Q: What does hybrid DFT (HSE06) give for Cr1 Ru4 V5 (P4/mmm)?
A: The N(E) within ~0.2 eV of E_F is 0.794 states/eV per atom.

Task: estimate the DFT-PBEsol result for C1 Co1 Ga1 Mo1 (P3̄m1).
Answer: N(E) within ~0.2 eV of E_F 0.413 states/eV per atom, isotropic shear modulus μ (Hill approximation) 97.37 GPa, E_Hill 252.1 GPa, elastic modulus C11 323.1 GPa, elastic modulus C12 97.62 GPa and elastic modulus C13 172.3 GPa

Task: estimate the HSE12s result for Cd1 Cs2 H1 P1 (P2₁/m).
Answer: lowest photon energy hν with α ≥ 10 μm⁻¹ 2.426 eV, optical reflectivity at a wavelength of 589 nm 21.43 %, RI at 589 nm 2.724, extinction coefficient at 589 nm 0.007, RI at 193 nm 1.740 and extinction coefficient at 193 nm 1.234

Task: estimate the PET-OMAD-S (machine-learned potential) result for Cu1 P2 Si1 (I4̄2d).
Answer: isotropic shear modulus μ (Hill approximation) 16.57 GPa, E_Hill 47.12 GPa, elastic modulus C11 112.9 GPa, elastic modulus C12 105.7 GPa, elastic modulus C13 87.08 GPa and elastic modulus C33 120.2 GPa

Q: What does OFR2 give for Ni2CuSn4 (R-3m) (+2% biaxial strain in the (0001) plane)?
A: The N(E) within ~0.2 eV of E_F is 0.362 states/eV per atom.

Q: What does MACE-MPA-0 (machine-learned potential) give for Gd2 In1 Li2 (P4/mbm)?
A: The elastic modulus C44 is 21.60 GPa and the Poisson's ratio (Voigt–Reuss–Hill average) is 0.314.

Task: estimate the DFT (r2SCAN) result for Co1 Mn3 Ni12 (P4/mmm).
Answer: lattice parameter along the a axis 3.534 Å, unit-cell parameter c 14.17 Å, theoretical density 8.709 g/cm^3 and mean NN distance 2.483 Å

Task: estimate the AM05 result for Ca3Sc2O7 (I4/mmm) (on the lattice of Ba3Sc2O7) (remark: doubtful: the average over energy may be far from the value at the Fermi level itself, and can even change the other way).
Answer: N(E) within ~0.4 eV of E_F 0.957 states/eV per atom

Task: estimate the DFT (r2SCAN) result for Cl3 Cr1 F1 Tl2 (Immm).
Answer: magnetic moment per atom 0.57 μB per atom

Q: What does HSE06+D3 give for C2H4N2O2 (P21/c) (at 3 GPa)?
A: The longest H bond length in the first coordination shell is 1.090 Å and the (V − V_0)/V_0 is -10.93 %.

Task: estimate the rev-vdW-DF2 result for Ge4TeF6 (R3).
Answer: theoretical band gap 1.54 eV

Q: What does LDA+SOC give for Fe4 Ga1 N2 Zn1 (P6̄m2)?
A: The N(E) within ~0.2 eV of E_F is 1.187 states/eV per atom, the largest single-site spin moment (m_max) is 1.025 μB and the highest atom-resolved orbital moment m_L in absolute value is 0.011 μB.

Q: What does DFT (r2SCAN) give for Mo1 Nb2 Se4 Te2 (P3m1) (remark: doubtful: it includes the strain energy of another functional's geometry)?
A: The formation energy from the elements is -0.74 eV atom⁻¹.

Q: What does DFT (r2SCAN) give for Ag1 S1 Sb1 (Pnma)?
A: The hole conductivity effective mass (directional harmonic mean) is 0.209 m_0, the isotropic shear modulus μ (Hill approximation) is 12.16 GPa, the E_Hill is 33.56 GPa, the Poisson's ratio (Voigt–Reuss–Hill average) is 0.380 and the longitudinal sound speed in the polycrystalline material is 3.429 km s⁻¹.

Task: estimate the HSE06+D3(BJ) result for C2Br6Se (P21/m) (at 3 GPa).
Answer: theoretical minimum vertical band gap 1.539 eV

Task: estimate the GAM result for C1 O2 (Pbcn) (remark: doubtful: it includes the strain energy of another functional's geometry).
Answer: formation energy from the elements -1.31 eV atom⁻¹

Q: What does PET-OMAD-S (machine-learned potential) give for Al3 Cu2 Rh1 (P4/mmm)?
A: The isotropic shear modulus μ (Hill approximation) is 38.92 GPa, the E_Hill is 106.9 GPa, the elastic modulus C11 is 151.0 GPa, the elastic modulus C12 is 141.4 GPa, the elastic modulus C13 is 124.3 GPa and the elastic modulus C33 is 186.8 GPa.

Task: estimate the rVV10 result for C₆H₆BFO₂ (P2₁/c) (+2% equibiaxial strain in (010)) (remark: doubtful).
Answer: electron effective mass m* 2.87 m_0

Task: estimate the hybrid DFT (HSE06) result for Fe1 Pt4 Zn1 (P4/mmm) (-4.5% equibiaxial strain in (001)).
Answer: N(E) within ~0.2 eV of E_F 0.323 states/eV per atom, spin polarization P close to the Fermi level -15.19 % and largest single-site spin moment (m_max) 3.468 μB

Q: What does DFT (r2SCAN) give for Na2 O4 Se1 (Cmcm) (ε = +1.5% along [010], all other strain components zero)?
A: The hole conductivity effective mass (directional harmonic mean) is 3.245 m_0, the strain energy is 0.920 meV atom⁻¹ and the tension-positive uniaxial stress is 1.192 GPa.

Task: estimate the DFT-PBEsol result for Ag1 Cu2 Sn4 (C2/m).
Answer: K_0 77 GPa

Q: What does DFT (LDA) give for Rh1 Ru1 Ti4 (P4/mmm)?
A: The N(E) within ~0.2 eV of E_F is 0.796 states/eV per atom.

Q: What does HSE06+D3 give for HfS2 (Pa-3)?
A: The volume is 20.2 Å³ per atom.

Q: What does DFT (LDA) give for N1 Sc2 Ti1 Zn1 (P4/mmm) (uniaxial strain ∥ [001]: -3%)?
A: The N(E) within ~0.2 eV of E_F is 0.617 states/eV per atom, the strain energy is 13.66 meV atom⁻¹ and the tension-positive uniaxial stress is -9.677 GPa.